Na3LiS4 (P-3m1), +2.4% biaxial strain in the (0001) plane, other dimensions held
functional: GGA-PBEsol
E(ε) − E(0): 5.496 meV/atom
⟨σ$_∥$⟩ (tension positive): 1.816 GPa

cubic ordered GaSb$_{0.25}$As$_{0.75}$ (P$\bar{4}$3m), -3% axial strain in the [110] direction
functional: GGA-PBEsol
E(ε) − E(0): 7.186 meV/atom
σ$_{uniaxial}$ (tensile > 0): -3.222 GPa

monoclinic ordered Sn$_{0.2}$Si$_{0.8}$ (Cm), biaxially strained by +1% in the (010) plane
functional: MACE-MPA-0 (machine-learned potential)
E(ε) − E(0): 2.057 meV/atom
⟨σ$_∥$⟩ (tension positive): 1.424 GPa

monoclinic Hf$_2$NbTi$_3$C$_6$ (C2/m), biaxially strained by -3.6% in the (001) plane
functional: MACE-MPA-0 (machine-learned potential)
E(ε) − E(0): 61.97 meV/atom
⟨σ$_∥$⟩ (tension positive): -26.48 GPa

In2O3 (C2/m), +2% biaxial strain in the (100) plane, other dimensions held
functional: r²SCAN
E(ε) − E(0): 10.51 meV/atom
⟨σ$_∥$⟩ (tension positive): 6.416 GPa

Ga2SbAs (P-4m2), +1.12% shear strain between [100] and [001]
functional: DFT-LDA
E(ε) − E(0): 0.449 meV/atom
shear component of the stress tensor: 0.515 GPa

monoclinic Ge$_2$SiN$_4$ (P2$_1$/m), +3% axial strain in the [001] direction
functional: PET-MAD-S 1.6 (machine-learned potential)
E(ε) − E(0): 8.266 meV/atom
σ$_{uniaxial}$ (tensile > 0): 7.707 GPa

orthorhombic NaLaRu$_2$O$_6$ (Amm2), (001)-plane biaxial strain: +3%, cell clamped out of plane
functional: MACE-MPA-0 (machine-learned potential)
E(ε) − E(0): 22.26 meV/atom
⟨σ$_∥$⟩ (tension positive): 9.312 GPa

V$_4$AlC$_3$ MAX phase (P6$_3$/mmc), biaxially strained by +4.5% in the (0001) plane
functional: CHGNet 0.3.0 (machine-learned potential)
E(ε) − E(0): 35.52 meV/atom
⟨σ$_∥$⟩ (tension positive): 11.83 GPa

tetragonal ScInAlN$_3$ (I4mm), biaxially strained by +1% in the (001) plane
functional: PET-OMat-S (machine-learned potential)
E(ε) − E(0): 1.919 meV/atom
⟨σ$_∥$⟩ (tension positive): 2.694 GPa

tetragonal ordered Fe$_2$As$_{0.5}$P$_{0.5}$ (P4mm), biaxially strained by +2.4% in the (001) plane
functional: SevenNet-0 (machine-learned potential)
E(ε) − E(0): 6.732 meV/atom
⟨σ$_∥$⟩ (tension positive): 3.530 GPa

tetragonal K$_3$Cl$_2$Br (I4/mmm), +2% axial strain in the [110] direction
functional: PET-OMAD-S (machine-learned potential)
E(ε) − E(0): 1.367 meV/atom
σ$_{uniaxial}$ (tensile > 0): 0.649 GPa

HfSn$_2$S$_5$Se, 2D sheet, biaxial in-plane strain ε = -0.75%
functional: MACE-MPA-0 (machine-learned potential)
E(ε) − E(0): 1.291 meV/atom
average in-plane stress σ$_{2D}$ (+ tensile, − compressive): -0.696 N/m

orthorhombic ordered SnSe$_{0.5}$Te$_{0.5}$ (Amm2), biaxially strained by -3% in the (001) plane
functional: DFT-LDA
E(ε) − E(0): 22.38 meV/atom
⟨σ$_∥$⟩ (tension positive): -4.419 GPa

monoclinic PbPdCo$_2$O$_4$ (P2/m), +0.75% axial strain in the [010] direction
functional: GGA-PBEsol
E(ε) − E(0): 0.446 meV/atom
σ$_{uniaxial}$ (tensile > 0): 1.963 GPa

orthorhombic PtNiGeSi (Pmn2$_1$), uniaxial ε_[010] = +3%, ε$_⊥$ = 0
functional: DFT-LDA
remark: doubtful
E(ε) − E(0): 9.634 meV/atom